Computed values

Task: estimate the DFT (PBEsol) result for a neutral Ga-on-In antisite in InGaPAs (#156) (36-atom supercell).
Answer: mean outward shift of the defect site's first shell of neighbours -0.136 Å and largest shift of a host atom 0.154 Å